First-principles data

demicheleite-(Cl) (bismuth sulfochloride), +3% axial strain in the [001] direction by PBE+D3(BJ) => calculated direct band gap 1.955 eV [lab value: unstrained BiSCl (SbSI type, Pnma): band gap = 1.89 eV]
cesium gadolinium molybdenum oxide (CsGdMo2O8) [Pccm, orthorhombic] by PBE+U => maximum local spin moment 6.840 μB
Ga6P4SbAs [Pm, monoclinic] by GFN1-xTB (tight binding) => average volume per atom 23.7 Å³ per atom
RbBi2 [Fd-3m] by DFT-LDA (remark: doubtful) => near-Fermi-level density of states (DOS, window half-width ≈ 0.2 eV) 0.649 states/eV per atom